Calculated properties

1. tetragonal GaTlTe$_{2}$ (I4/mcm), (101) facet, film thickness 10.5 Å: PBEsol VBM depth below vacuum 4.68 eV
2. ordered Sc$_{2}$Se$_{0.5}$Te$_{2.5}$, nanosheet: LDA (remark: doubtful: it includes the strain energy of another functional's geometry) ΔH$_{f}$ -1.15 eV per atom
3. baddeleyite (ZrO$_{2}$), (010) facet, film thickness 10.5 Å: HSE06@PBE conduction band minimum below the vacuum level 1.32 eV; vs lab value: ZrO2 (phase not stated): electron affinity = 2.07 eV
4. hexagonal Ga$_{3}$Mg (P6$_{3}$/mmc), $\mathrm{Mg_{Ga}}^{0}$, supercell size: 24 atoms, chemical potential limit: Mg-rich: PBEsol (remark: doubtful) formation enthalpy -0.26 eV
5. rhombohedral ordered Ge$_{0.125}$Si$_{0.875}$ (R3m), $\mathrm{Ga_{Ge}}$, biaxial ε$_{∥}$ = +1% in (0001) ({111} in cubic indices), 1/4 substitution: LDA a-axis length 3.884 Å, c-axis length 37.62 Å, mean distance between the dopant and its 4 nearest neighbours 2.392 Å, relative change in mean atomic volume 0.479 %
6. rhombohedral Al$_{2}$TiScO$_{6}$ (R3): optB86b-vdW (remark: doubtful: it includes the strain energy of another functional's geometry) ΔE$_{mix}$ vs. R3c ScAlO$_{3}$ and R3c TiAlO$_{3}$ 18.70 meV atom⁻¹
7. monoclinic WNbSe$_{4}$ (Cm), nanosheet, 3 ML: PBE+D3(BJ) cleaving energy 0.65 J/m²
8. Mo, (001) facet, film thickness 6.3 Å: PBEsol (remark: doubtful: it includes the strain energy of another functional's geometry) surface formation energy 3.55 J/m²; vs lab value: Mo (bcc, Im-3m): mean surface energy = 2.2 J/m²